Calculated properties

When C on Al's site next to interstitial O in alpha-Al2O3 (R-3c) (charge -1, atom: Al with 6 O at 1.82 to 2.20 Å, 3.2 Å from the defect) is calculated with r²SCAN ΔSCF (remark: such values missed their lab check, which had only other elements), the Al 2p core-level shift (CLS) referenced to the ideal bulk crystal is 0.12 eV, the initial-state term of ΔE_B(Al 2p) (defective minus perfect crystal) is 0.12 eV and the final-state contribution to the Al 2p core-level shift relative to the perfect crystal is 0.00 eV.